Computed values

We ran r2SCAN meta-GGA on a Ge_Pb center (site 1 of 4) in Pb6S5Se (space group P2/m) (1 in 12) and found that its calculated widest gap near the Fermi level is 0.728 eV and its calculated gap between filled and empty levels is 0.728 eV.
When Si6CN7 (space group Pm) (far pair) is calculated with HSE06@PBE, the calculated widest gap near the Fermi level is 2.951 eV, the calculated gap between filled and empty levels is 1.687 eV, the net spin moment of the cell is 2 μB and the largest spin moment on one atom is 0.228 μB.